formula, symmetry, theory, result, measured
orthorhombic dilithium metasilicate, Cmc2_1, DFT (r2SCAN), theoretical density 2.55 g/cm³; formation energy with respect to competing phases -42 meV atom⁻¹; atomization energy per atom 5.46 eV/atom, density 2.52 g/cm³ (298 K)
half-Heusler NbIrSn, -, DFT (r2SCAN), theoretical density 11.24 g/cm³; formation energy with respect to competing phases -241 meV atom⁻¹; atomization energy per atom 6.26 eV/atom, -
Cs2TlCuF6, Fm-3m, DFT (r2SCAN), theoretical density 5.85 g/cm³; formation energy with respect to competing phases 26 meV atom⁻¹; atomization energy per atom 3.64 eV/atom, -
orthorhombic U(PO4)Cl, Cmcm, r2SCAN+U, theoretical density 5.62 g/cm³, -